First-principles data

| crystal | space group | case | theory | remark | mean density of states in a window of roughly ±0.4 eV centred on E_F [states/eV per atom] |
|---|---|---|---|---|---|
| tetragonal V2ZnO4 | - | Sn replacing vanadium, substituted fraction x = 1/8 | r2SCAN | doubtful: the run may have ended in a false, metastable or unconverged electronic or spin state | 0.268 |
| Al4AgPt3Sr2 | P-4m2, #115 | - | OFR2 | - | 0.532 |
| La6As2SbBi3 | P-1, #2 | P replacing Bi (site 2 of 2), substituted fraction x = 1/9 | HSE06 | - | 0.102 |
| AuScMg | P-62m, #189 | Pt replacing Au (next to 3 Mg and 6 Sc), substituted fraction x = 1/9 | r2SCAN-L | - | 0.819 |
| La2Ni4InGa3 | P-4m2 | neutral La-on-Ga antisite (4-fold site), 30-atom cell | rev-vdW-DF2 | - | 0.743 |
| La2Te5 | P21/m | P substituting for Te (site 5 of 5), 1 in 20 | r2SCAN+D4 | - | 0.208 |
| ordered VMoGe1.5Si2.5 | Amm2, #38 | - | LDA | - | 0.359 |
| CuPt3Ca2As4 | P-4m2, #115 | neutral As vacancy defect (site 1 of 3), supercell of 30 atoms | PBEsol | - | 0.403 |